Computed values

HSE06+D3 gives CuAlTe2 [I-42d] a clamped-ion dielectric permittivity ε(∞) of 7.71, a frequency of the lowest Γ-point optical mode of 55 cm⁻¹ and a frequency of the highest optical mode at the Γ point (LO–TO splitting included) of 356 cm⁻¹.
HSE06+D3 gives ZnGa4Se5 [P-3m1] a clamped-ion dielectric permittivity ε(∞) of 6.77, a frequency of the lowest Γ-point optical mode of 12 cm⁻¹ and a frequency of the highest optical mode at the Γ point (LO–TO splitting included) of 312 cm⁻¹.
r2SCAN gives Sr2ZrO4 [Pbca] a clamped-ion dielectric permittivity ε(∞) of 3.84, a frequency of the lowest Γ-point optical mode of 65 cm⁻¹, a frequency of the highest optical mode at the Γ point (LO–TO splitting included) of 781 cm⁻¹ and a mean infrared-active phonon frequency of 140 cm⁻¹.
r2SCAN predicts that MnSi3P5 [P1] has a clamped-ion dielectric permittivity ε(∞) of 16.81, a wavenumber of the softest optical phonon of 212 cm⁻¹, a frequency of the highest optical mode at the Γ point (LO–TO splitting included) of 527 cm⁻¹, a largest principal refractive index of 4.32 and an average Mn BEC of -7.46 e.
r2SCAN predicts that LiZnAlS3 [Cc] has a clamped-ion dielectric permittivity ε(∞) of 4.45, a frequency of the lowest Γ-point optical mode of 84 cm⁻¹ and a frequency of the highest optical mode at the Γ point (LO–TO splitting included) of 526 cm⁻¹.
PBEsol+U, on the structure from r2SCAN+U gives Nb2VO4 [Pnnm] a clamped-ion dielectric permittivity ε(∞) of 10.04.
PBE0 gives SrCl2F4 [Fddd] a clamped-ion dielectric permittivity ε(∞) of 2.45, a frequency of the lowest Γ-point optical mode of 41 cm⁻¹ and a frequency of the highest optical mode at the Γ point (LO–TO splitting included) of 610 cm⁻¹.
HSE06 gives ScNb3O6 [P6322] a clamped-ion dielectric permittivity ε(∞) of 8.74, a frequency of the lowest Γ-point optical mode of 85 cm⁻¹ and a frequency of the highest optical mode at the Γ point (LO–TO splitting included) of 742 cm⁻¹.
r2SCAN predicts that Zr3TaO3NS4 [P21] has a clamped-ion dielectric permittivity ε(∞) of 7.88, a frequency of the lowest Γ-point optical mode of 82 cm⁻¹ and a frequency of the highest optical mode at the Γ point (LO–TO splitting included) of 779 cm⁻¹.
r2SCAN gives BeB2S4 [Pc] a clamped-ion dielectric permittivity ε(∞) of 6.02, a frequency of the lowest Γ-point optical mode of 125 cm⁻¹, a frequency of the highest optical mode at the Γ point (LO–TO splitting included) of 749 cm⁻¹ and a mean infrared-active phonon frequency of 588 cm⁻¹.
PBEsol predicts that LiBa3Nb2O5(BO3)2F [Amm2] has a clamped-ion dielectric permittivity ε(∞) of 4.10, a frequency of the lowest Γ-point optical mode of 50 cm⁻¹, a frequency of the highest optical mode at the Γ point (LO–TO splitting included) of 1399 cm⁻¹, a static birefringence Δn(0) of 5.43 and a lowest IR-active phonon frequency of 67 cm⁻¹.
r2SCAN predicts that karrooite (MgTi2O5) has a clamped-ion dielectric permittivity ε(∞) of 4.70, a frequency of the lowest Γ-point optical mode of 120 cm⁻¹, a frequency of the highest optical mode at the Γ point (LO–TO splitting included) of 907 cm⁻¹, a lowest IR-active phonon frequency of 124 cm⁻¹ and a static birefringence Δn(0) of 0.81.
HSE06 gives In5Ta5O4(CN2)F20 [P4mm] a clamped-ion dielectric permittivity ε(∞) of 2.68, a frequency of the lowest Γ-point optical mode of 9 cm⁻¹ and a frequency of the highest optical mode at the Γ point (LO–TO splitting included) of 2300 cm⁻¹.
r2SCAN gives CaGaO(BO3) [Ccc2] a clamped-ion dielectric permittivity ε(∞) of 2.71, a frequency of the lowest Γ-point optical mode of 72 cm⁻¹ and a frequency of the highest optical mode at the Γ point (LO–TO splitting included) of 1369 cm⁻¹.
r2SCANh predicts that LiGaTiO4 [Imma] has a clamped-ion dielectric permittivity ε(∞) of 4.29, a frequency of the lowest Γ-point optical mode of 96 cm⁻¹ and a frequency of the highest optical mode at the Γ point (LO–TO splitting included) of 872 cm⁻¹.
r2SCAN gives La4Sc3AlO12 [P-1] a clamped-ion dielectric permittivity ε(∞) of 4.58, a frequency of the lowest Γ-point optical mode of 89 cm⁻¹, a frequency of the highest optical mode at the Γ point (LO–TO splitting included) of 708 cm⁻¹ and a mean infrared-active phonon frequency of 163 cm⁻¹.